α-cristobalite SiO2(101) surface with 4.9 single silanols/nm², etch step (*O)3SiCl + HF(g) → (*O)2SiClF + *OH (HF breaking the Si-O back bond), simulation box with 1.63 nm² in-plane area by HSE06-D3(BJ)//r²SCAN+rVV10 → theoretical thin-slab energy gap before the reaction step, taking surface states into account 7.70 eV, slab HOMO energy vs. vacuum before the reaction step -9.13 eV, E_LUMO − E_vac of the slab before reaction -1.43 eV, theoretical Eg of the thin slab at the TS, surface states included 7.21 eV, theoretical HOMO–LUMO gap of the thin slab with the reaction products adsorbed, including surface states 7.63 eV
β-Si3N4(10-10) surface without terminating groups, etch step Br2(g) → Br (on 1 N) + Br (on 1 Si), with the surface's N-Si parted (Br2 breaking its Br-Br bond), simulation box with 1.32 nm² in-plane area by HSE06-D3(BJ)//r²SCAN+rVV10 → theoretical thin-slab energy gap before the reaction step, taking surface states into account 2.73 eV, slab HOMO energy vs. vacuum before the reaction step -5.69 eV, E_LUMO − E_vac of the slab before reaction -2.96 eV, theoretical HOMO–LUMO gap of the thin slab with the reaction products adsorbed, including surface states 2.91 eV
otherwise H-terminated Si(001)-(2×1), reaction SiF4(g) → SiF3* + F* (dissociative adsorption) at the two atoms of one dimer (bare Si and bare Si), simulation box cross-sectional area: 2.36 nm2 by HSE06-D3(BJ)//r²SCAN+rVV10 (remark: its k-points omit Γ, so the gap may be too wide) → theoretical E_LUMO − E_HOMO of the thin slab before the step (surface states counted) 1.56 eV, slab HOMO energy vs. vacuum before reaction -5.34 eV, vacuum-referenced LUMO level of the slab prior to the reaction -3.78 eV, theoretical thin-slab Eg at the TS including surface states 2.09 eV, theoretical HOMO–LUMO gap of the thin slab with adsorbed reaction products (including surface states) 2.39 eV